DFT results

When an unsupported (-111) nanosheet comprising 6 cationic layers of m-Hf₀.₅Zr₀.₅O₂ (P21/c) (Hf and Zr in alternate planes, with 2 H2O taken up on each face, doped with 1 Si for Hf per 44 Å² cell, dopants in the second cation layer at the face with the higher vacuum level before doping) is calculated with one-shot HSE06 on r2SCAN+rVV10 orbitals and geometries (remark: not checked against measurements; sensitive to the arrangement of H; the k-mesh can miss a band edge), the ionization potential, face with the higher vacuum level before doping is 6.68 eV, the ionisation energy at the face with the lower vacuum level before doping is 7.31 eV, the χ, face with the higher vacuum level pre-doping is 1.27 eV, the electron affinity at the face with the lower vacuum level before doping is 1.90 eV and the theoretical bandgap energy (counting any surface states) is 5.40 eV.